CsBa(CO₃)F (space group P-6m2) was studied in r2SCAN, where its C11 equals 71.6 GPa, its C12 equals 34.2 GPa, its C13 equals 20.4 GPa, its C33 equals 77.2 GPa and its C44 equals 11.3 GPa.